Computed values

[r2SCAN+SOC] Zn2Ga3Al6 (space group R-3m), neutral Ga-on-Zn antisite, 44-atom cell, from the pure elements: defect formation energy = 0.09 eV
[MACE-MPA-0 (machine-learned potential)] monoclinic MgCdHg3O5 (space group Cm, monoclinic): VRH shear modulus G = 23.61 GPa, aggregate Young's modulus Y (VRH) = 65.64 GPa, max. Γ phonon freq. (computed cell) = 395.6 cm⁻¹, VRH Poisson's ratio = 0.390, polycrystalline longitudinal sound velocity = 3.679 km/s, speed of sound (shear waves, polycrystal) = 1.563 km/s
[optB88-vdW] tetragonal Ti4SiBi2(101) (space group I4/mcm, tetragonal), 11.1 Å thin film (remark: doubtful: it includes the strain energy of another functional's geometry): E_surf = 1.55 J/m²
[LDA] trigonal Cs2SiH6(11-20) (space group P-3m1, trigonal), 11.5 Å thin film (remark: doubtful: it includes the strain energy of another functional's geometry): E_surf = 0.35 J/m²
[GGA-PBEsol] orthorhombic Ga4SnSb2Te (space group Fmm2, orthorhombic): formation energy = -0.10 eV per atom
[r2SCAN+rVV10] ScHfRuNi (space group F-43m), Mn substituting for Ru, 1 in 8: substitution energy = 1.68 eV
[HSE03] tetragonal MnCo5(110) (space group P4/mmm, tetragonal), 5.2 Å thin film: computed band gap Eg = 0.00 eV
[HSE06] rhombohedral Mg2Zn3Se2Te3(11-20) (space group R3m, rhombohedral), 4.3 Å thin film: computed band gap Eg = 3.02 eV
[PBEsol+DMFT] wurtzite InN (space group P63mc), Mn substituting for In, 4.17% Mn: largest long-lived d-shell local moment in the paramagnetic state = 3.780 μB, largest instantaneous d-electron local moment = 3.913 μB
[HSE06] rhombohedral Hf2Mo3Cr (space group R-3m, rhombohedral), neutral chromium on the molybdenum site, 24-site supercell, all Δμ = 0 relative to the elemental phases (remark: doubtful: it includes the strain energy of another functional's geometry): defect formation energy = 1.43 eV
[r²SCAN] orthorhombic Zr2MoGe6(001) (space group C222, orthorhombic), 6.9 Å thin film: workfunction = 3.63 eV
[GGA-PBEsol] rhombohedral Au7Ag6 (space group R-3m, rhombohedral): average DOS within approximately ±0.4 eV of the Fermi level = 0.269 states/eV per atom